First-principles data

* gaseous LuBr2, name: lutetium dibromide: ωB97M-V//ωB97X-D3(BJ) Lu 6s character of the vertically ionized orbital 65 %, Lu 5d character of the vertically ionized orbital 14 %, Br 4p character of the vertically ionized orbital 5 %, share of the vertical-ionization hole orbital not accounted for by the isolated atoms' occupied shells 15 %, r_rms of the orbital vacated on vertical ionisation 1.9 Å
* gaseous Lu(OH), name: hydroxolutetium: ωB97M-V//ωB97X-D3(BJ) Lu 6s character of the vertically ionized orbital 89 %, share of the vertical-ionization hole orbital not accounted for by the isolated atoms' occupied shells 6 %, r_rms of the orbital vacated on vertical ionisation 2.1 Å